orthorhombic InAgS2; r²SCAN; lowest energy change on exchanging the positions of two dissimilar atoms 1.17 eV